HSE06 gives Ruddlesden–Popper Sn$_2$Ba$_3$O$_7$ a theoretical direct band gap of 3.87 eV. HSE06 predicts that CaGa2N2 (R-3m) has a theoretical direct band gap of 2.35 eV, a ρ of 5.22 g/cm³ and a decomposition energy (negative if stable) of 16 meV/atom. HSE06 gives AlBN$_2$ (No. 26) a theoretical direct band gap of 6.08 eV, a ρ of 3.43 g/cm³ and a decomposition energy (negative if stable) of 291 meV/atom. HSE06 predicts that InPb$_2$I$_5$ (No. 140) has a theoretical direct band gap of 2.45 eV. HSE06 gives Hg$_3$SiF$_6$ (No. 10) a theoretical direct band gap of 1.93 eV. HSE06 predicts that Sn$_2$InI$_4$Cl (No. 140) has a theoretical direct band gap of 2.61 eV. HSE06 gives Ga$_2$BaO$_3$S (No. 44) a theoretical direct band gap of 4.38 eV. When GaAs (F-43m) is measured, the band gap is 1.42 eV (300 K). HSE06 predicts that zinc-blende GaAs (F-43m) has a theoretical direct band gap of 1.45 eV.